Within r2SCAN+rVV10 shifted to the HSE06 gap, trigonal Zn2RbCsSb2 [P-3m1, no. 164] is found to have a direct-transition absorption coefficient α(589 nm) of 16 per μm.